r2SCAN molecular dynamics gives the recoil ejection of Br from the surface of β-Si3N4(0001) with 6.0 NH2 and 6.0 NH per nm², then modified (NH2 replaced by Br: 0.7 per nm²) (Br coordinated to 1 Si of the surface and sitting 0.28 Å below the top atom, one run after a 6.064 eV kick straight out along the normal, lateral cell area 1.50 nm², 0 K) a perpendicular kinetic energy E⊥ of Br at 14.8 fs of 5.37 eV, a perpendicular kinetic energy E⊥ of Br at 28.3 fs of 4.55 eV, a perpendicular kinetic energy E⊥ of Br at 44.8 fs of 3.80 eV, a perpendicular kinetic energy E⊥ of Br at 61.3 fs of 3.33 eV and a perpendicular kinetic energy E⊥ of Br at 79.3 fs of 3.00 eV.